Simulation summary

Task: estimate the r²SCAN+rVV10 with HSE06 band edges result for P6/mmm LaZn5(0001) on P42/mnm MgSb2O6(101), fit 2 (remark: this method failed a lab check: a barrier's change between two metals on one substrate).
Answer: n-type Schottky barrier height -0.283 eV and p-type Schottky barrier height 3.55 eV

Task: estimate the r²SCAN+rVV10 with HSE06 band edges result for Cmce Ga(111) on Cmcm NaAlF4(010) (remark: this method failed a lab check: a barrier's change between two metals on one substrate).
Answer: n-type Schottky barrier height 3.58 eV and p-type Schottky barrier height 5.71 eV

Q: What does r²SCAN+rVV10 with HSE06 band edges give for rock-salt NaI(100) with a trigonal TiTe2(0001) overlayer (remark: this method failed a lab check: a barrier's change between two metals on one substrate)?
A: The n-type Schottky barrier height is 3.25 eV and the p-type Schottky barrier height is 1.21 eV.

Q: What does r²SCAN+rVV10 with HSE06 band edges give for cubic Tl2PtCl6(110) with a tetragonal TiAl(101) overlayer (remark: this method failed a lab check: a barrier's change between two metals on one substrate)?
A: The n-type Schottky barrier height is 0.256 eV and the p-type Schottky barrier height is 2.30 eV.

When Ir on Ga2O3 (β) is measured, the Schottky barrier for electrons is 1.29 eV (n-type, e-beam evaporated contact, ideality factor 1.45, I-V).
Task: estimate the r²SCAN+rVV10 with HSE06 band edges result for an Ir(111) coating on Ga2O3(01−12) (corundum structure).
Answer: n-type Schottky barrier height 1.74 eV

Task: estimate the r²SCAN+rVV10 with HSE06 band edges result for orthorhombic Sc2Te3(001) with a tetragonal TiAl(110) overlayer (remark: this method failed a lab check: a barrier's change between two metals on one substrate).
Answer: n-type Schottky barrier height 0.145 eV and p-type Schottky barrier height 0.184 eV

Task: estimate the r²SCAN+rVV10 with HSE06 band edges result for cubic FeSi(100) with a fcc Pt(100) overlayer (remark: this method failed a lab check: a barrier's change between two metals on one substrate).
Answer: n-type Schottky barrier height 0.792 eV and p-type Schottky barrier height 0.664 eV

Q: What does r²SCAN with HSE06 band edges give for a NiSi/Ga2AsSb(110) Schottky contact (remark: this method failed a lab check: a barrier's change between two contacts on one III–V crystal; this method failed a lab check: a barrier's change between two nitrides or other such compounds on Si or Ge)?
A: The n-type Schottky barrier height is 0.0183 eV and the p-type Schottky barrier height is 0.393 eV.

Q: What does r²SCAN+rVV10 with HSE06 band edges give for trigonal Te(10-10) with a hexagonal Hf2S(10-10) overlayer, coincidence cell 2 (remark: this method failed a lab check: a barrier's change between two metals on one substrate)?
A: The n-type Schottky barrier height is 0.533 eV and the p-type Schottky barrier height is -0.121 eV.

Q: What does r²SCAN with hybrid band edges give for the a-Ca0.6Ta0.4O1.6–4H-SiC interface (remark: a learned potential made the glass; this method failed a lab check: barrier for electrons)?
A: The conduction band offset ΔE_c (positive if lower in the semiconductor) is 0.0340 eV.

Task: estimate the r²SCAN+rVV10 with HSE06 band edges result for rhombohedral Al2O3(01-12) with a cubic NiAl(110) overlayer, coincidence cell 2 (remark: this method failed a lab check: a barrier's change between two metals on one substrate).
Answer: n-type Schottky barrier height 3.71 eV and p-type Schottky barrier height 4.48 eV

Task: estimate the r²SCAN+rVV10 with HSE06 band edges result for hexagonal TlInS2(0001) with a fcc Pt(111) overlayer (remark: this method failed a lab check: a barrier's change between two metals on one substrate).
Answer: n-type Schottky barrier height 0.216 eV and p-type Schottky barrier height 0.567 eV

Task: estimate the r²SCAN with HSE06 band edges result for a TiSi/ZnTe(110) Schottky contact (remark: this method failed a lab check: a barrier's change between two contacts on one III–V crystal; this method failed a lab check: a barrier's change between two nitrides or other such compounds on Si or Ge).
Answer: n-type Schottky barrier height 1.02 eV and p-type Schottky barrier height 0.934 eV

Task: estimate the r²SCAN+rVV10 with HSE06 band edges result for cubic CoAl2O4(100) with a CsCl-type TmTl(100) overlayer (remark: this method failed a lab check: a barrier's change between two metals on one substrate; 4f levels left out).
Answer: n-type Schottky barrier height 2.38 eV and p-type Schottky barrier height 2.71 eV

Task: estimate the r²SCAN+rVV10 with HSE06 band edges result for cubic GaP(110) with a hexagonal TiB2(0001) overlayer (remark: this method failed a lab check: a barrier's change between two metals on one substrate).
Answer: n-type Schottky barrier height 1.05 eV and p-type Schottky barrier height 1.16 eV

Q: What does r²SCAN+rVV10 with HSE06 band edges give for ML MoS2 supported on Al(110) (remark: this method failed a lab check: a barrier's change between two contacts, against spectra)?
A: The n-type Schottky barrier height is 0.322 eV and the p-type Schottky barrier height is 1.76 eV.

Q: What does r²SCAN+rVV10 with HSE06 band edges give for tetragonal PbTiO3(100) with an orthorhombic Pd3Te2(010) overlayer (remark: this method failed a lab check: a barrier's change between two metals on one substrate)?
A: The n-type Schottky barrier height is 1.41 eV and the p-type Schottky barrier height is 1.45 eV.

Q: What does r²SCAN with HSE06 band edges give for ZrB2 on CdTe(110) (remark: this method failed a lab check: a barrier's change between two contacts on one III–V crystal; this method failed a lab check: a barrier's change between two nitrides or other such compounds on Si or Ge)?
A: The n-type Schottky barrier height is -0.205 eV and the p-type Schottky barrier height is 1.45 eV.

Q: What does r²SCAN+rVV10 with HSE06 band edges give for cubic CaO(100) with a hexagonal Zr(10-10) overlayer (remark: this method failed a lab check: a barrier's change between two metals on one substrate)?
A: The n-type Schottky barrier height is 0.925 eV and the p-type Schottky barrier height is 4.39 eV.

Task: estimate the r²SCAN+rVV10 with HSE06 band edges result for a TiAl(101) coating on LaOBr(001) (matlockite structure).
Answer: n-type Schottky barrier height 1.26 eV

Q: What does r²SCAN+rVV10 with HSE06 band edges give for tetragonal BaO2(001) with a TaN(10-11) (P-62m) overlayer (remark: this method failed a lab check: a barrier's change between two metals on one substrate)?
A: The n-type Schottky barrier height is 2.83 eV and the p-type Schottky barrier height is 1.03 eV.

Task: estimate the r²SCAN+rVV10 with HSE06 band edges result for Fd-3m ScNi2(111) on I-42d AgAlSe2(110) (remark: this method failed a lab check: a barrier's change between two metals on one substrate).
Answer: n-type Schottky barrier height 0.305 eV and p-type Schottky barrier height 2.01 eV

Q: What does r²SCAN with hybrid band edges give for the a-Al0.5Sc0.5O1.29N0.14–4H-SiC interface (remark: a learned potential made the glass; this method failed a lab check: barrier for electrons)?
A: The conduction band offset ΔE_c (positive if lower in the semiconductor) is 1.04 eV.

Task: estimate the r²SCAN+rVV10 with HSE06 band edges result for orthorhombic KNbO3(100) with a cubic Ir(100) overlayer, coincidence cell 2 (remark: this method failed a lab check: a barrier's change between two metals on one substrate).
Answer: n-type Schottky barrier height 0.324 eV and p-type Schottky barrier height 2.97 eV